{"compound": "rhombohedral Bi2Se3(0001)/hexagonal MoS2(0001)", "method": "r2SCAN+rVV10 with HSE06 band edges", "valence offset (film less substrate) [eV]": -0.149, "conduction offset (film less substrate) [eV]": -1.37}
{"compound": "hexagonal GaN(10-10)/orthorhombic AlInN2(110) [wurtzite (10-10)], coincidence cell 2", "method": "r2SCAN+rVV10 with HSE06 band edges", "valence offset (film less substrate) [eV]": 0.0488, "conduction offset (film less substrate) [eV]": 0.733}
{"compound": "Pnnm FeP2(010) on P41212 SiO2(101)", "method": "r2SCAN+rVV10 with HSE06 band edges", "valence offset (film less substrate) [eV]": 3.75, "conduction offset (film less substrate) [eV]": -2.20}
{"compound": "cubic MgO(100)/tetragonal InGaAs2(001) [zincblende (100)]", "method": "r2SCAN+rVV10 with HSE06 band edges", "valence offset (film less substrate) [eV]": -3.21, "conduction offset (film less substrate) [eV]": 2.93}
{"compound": "Ia-3 Y2O3(110) on R-3m NaInS2(10-11)", "method": "r2SCAN+rVV10 with HSE06 band edges", "valence offset (film less substrate) [eV]": -0.432, "conduction offset (film less substrate) [eV]": 2.44}
{"compound": "tetragonal CuAlSe2(101)/cubic NaBr(110)", "method": "r2SCAN+rVV10 with HSE06 band edges", "valence offset (film less substrate) [eV]": 2.97, "conduction offset (film less substrate) [eV]": -0.0602}
{"compound": "P-3m1 MgI2(01-11) on P-4m2 AlGaAs2(100) [zincblende (110)]", "method": "r2SCAN+rVV10 with HSE06 band edges", "valence offset (film less substrate) [eV]": -1.53, "conduction offset (film less substrate) [eV]": 0.860}
{"compound": "P63/mmc MoS2(0001) on Pna21 BeSiN2(100)", "method": "r2SCAN+rVV10 with HSE06 band edges", "valence offset (film less substrate) [eV]": 1.59, "conduction offset (film less substrate) [eV]": -3.47}